melanothallite (Cu₂OCl₂), for T = 300 K / DFT (r2SCAN) / frequency below which heat is carried (50%): 47 cm-1 / frequency below which heat is carried (90%): 175 cm-1
LaMg₃As₃ (space group R-3, #148), for T = 300 K / r²SCAN+rVV10 / frequency below which heat is carried (50%): 45 cm-1 / frequency below which heat is carried (90%): 93 cm-1
BaSbAsO₆ (space group P312, #149), for T = 600 K / DFT (r2SCAN) / frequency below which heat is carried (50%): 72 cm-1 / frequency below which heat is carried (90%): 272 cm-1
CaAu₂(SO₄)₄ (space group C2/m, #12), for T = 600 K / DFT (r2SCAN) / frequency below which heat is carried (50%): 51 cm-1 / frequency below which heat is carried (90%): 558 cm-1
SnTe (space group Pnma), at 300 K / r²SCAN+rVV10 / frequency below which heat is carried (50%): 35 cm-1 / frequency below which heat is carried (90%): 110 cm-1
MnHfSb₂O₈ (space group Cmmm, #65), for T = 300 K / r²SCAN+U / frequency below which heat is carried (50%): 77 cm-1 / frequency below which heat is carried (90%): 214 cm-1
LiFeGe₂O₆ (space group C2/c, #15), for T = 300 K / r²SCAN+U / frequency below which heat is carried (50%): 66 cm-1 / frequency below which heat is carried (90%): 163 cm-1
P₂TeO₇ (space group P-1, #2), for T = 600 K / r²SCAN+rVV10 / frequency below which heat is carried (50%): 61 cm-1 / frequency below which heat is carried (90%): 480 cm-1
SrCuP2O7 (space group P21/c), at 600 K / DFT (r2SCAN) / frequency below which heat is carried (50%): 54 cm-1 / frequency below which heat is carried (90%): 189 cm-1
NiCr2TiO6 (space group R3), at 300 K / r²SCAN+U / frequency below which heat is carried (50%): 88 cm-1 / frequency below which heat is carried (90%): 204 cm-1
MgCoCr4O8 (space group F-43m), at 600 K / r²SCAN+U / frequency below which heat is carried (50%): 86 cm-1 / frequency below which heat is carried (90%): 186 cm-1
Ba₂Mn₂Bi₂O (space group P6₃/mmc, #194), for T = 600 K / r²SCAN+rVV10 / frequency below which heat is carried (50%): 42 cm-1 / frequency below which heat is carried (90%): 69 cm-1
defect chalcopyrite CdAl2Te4 (space group I-4), at 300 K / r²SCAN+rVV10 / frequency below which heat is carried (50%): 29 cm-1 / frequency below which heat is carried (90%): 68 cm-1
Ni₂ZrSnO₆ (space group R3, #146), for T = 300 K / r²SCAN+U / frequency below which heat is carried (50%): 69 cm-1 / frequency below which heat is carried (90%): 170 cm-1
strontium gallate (space group P2₁/c, #14), for T = 300 K / DFT (r2SCAN) / frequency below which heat is carried (50%): 37 cm-1 / frequency below which heat is carried (90%): 176 cm-1
BaMg₃(P₂O₇)₂ (space group P2₁/c, #14), for T = 600 K / DFT (r2SCAN) / frequency below which heat is carried (50%): 60 cm-1 / frequency below which heat is carried (90%): 255 cm-1
BaSrS₂ (space group R-3m, #166), for T = 600 K / r²SCAN+rVV10 / frequency below which heat is carried (50%): 48 cm-1 / frequency below which heat is carried (90%): 123 cm-1
Cr2SnTeO8 (space group Cmmm), at 300 K / r²SCAN+U / frequency below which heat is carried (50%): 97 cm-1 / frequency below which heat is carried (90%): 242 cm-1
BiSc₂IrO₈ (space group Cmmm, #65), for T = 300 K / DFT (r2SCAN) / frequency below which heat is carried (50%): 72 cm-1 / frequency below which heat is carried (90%): 205 cm-1
Bi2In2Te5 (space group P-3m1), at 300 K / r²SCAN+rVV10 / frequency below which heat is carried (50%): 34 cm-1 / frequency below which heat is carried (90%): 88 cm-1
potassium tetratitanate (space group C2/m, #12), for T = 300 K / DFT (r2SCAN) / frequency below which heat is carried (50%): 83 cm-1 / frequency below which heat is carried (90%): 392 cm-1
Mg₂CrV₃O₈ (space group R-3, #148), for T = 300 K / r²SCAN+U / frequency below which heat is carried (50%): 92 cm-1 / frequency below which heat is carried (90%): 197 cm-1
RhTaO₄ (space group I4₁md, #109), for T = 300 K / DFT (r2SCAN) / frequency below which heat is carried (50%): 68 cm-1 / frequency below which heat is carried (90%): 204 cm-1
CuTeSeCl (space group P2₁/c, #14), for T = 300 K / r²SCAN+rVV10 / frequency below which heat is carried (50%): 25 cm-1 / frequency below which heat is carried (90%): 53 cm-1